trigonal La<sub>2</sub>Au<sub>6</sub>Al [#164], neutral Au<sub>i</sub>, 27-atom cell, μ<sub>i</sub> = μ<sub>i</sub>(pure element) / PBEsol / E<sub>form</sub>: 1.0 eV
TaIrSi [P21/m], Bi substituting for Si (next to 5 Ir and 4 Ta), 1 in 12 / PBEsol / electronic DOS in a window of about ±0.4 eV centered on the Fermi energy: 0.405 states/eV per atom
Na4InBr5 [I4/m], (100) surface, 14.4 Å film / HSE06 / computed bandgap energy: 2.9 eV
CePd2In8 [C2/m] / r2SCAN / electronic DOS in a window of about ±0.4 eV centered on the Fermi energy: 1.140 states/eV per atom
TiCo2Al2 [R3m] / mBEEF / magnetization M: 0.4 Bohr magnetons per atom
rhombohedral Te<sub>2</sub>As<sub>2</sub>Se [#166], 2D sheet, 3 monolayers / r²SCAN+D3(BJ) / E<sub>vac</sub> − E<sub>VBM</sub>: 4.9 eV
monoclinic Au<sub>8</sub>InSn<sub>2</sub> [#12] / r2SCAN / electronic DOS in a window of about ±0.4 eV centered on the Fermi energy: 0.318 states/eV per atom
tetragonal CrRu<sub>5</sub>Si<sub>4</sub> [#123] / LDA (remark: not the ground state) / computed bandgap energy: 0.0 eV